First-principles data

| compound | case | method | remark | NQCC C_Q for ¹⁷O [MHz] |
|---|---|---|---|---|
| InGaZnO4 quenched into the amorphous state at 270 K ps⁻¹ | O atom (bonded to 2 In, 1 Ga and 1 Zn; 3.27 Å from the defect) at interstitial H (charge -1; as H on metal; nearest metals Ga at 1.6 Å, Zn at 2.3 Å, Zn at 2.5 Å, In at 3.1 Å and Ga at 3.1 Å) | HSE06 on r²SCAN geometries | such values missed their lab check; a learned potential made the glass; usually not the lowest form at this charge; the sign means little, as η is near 1 | 2.52 |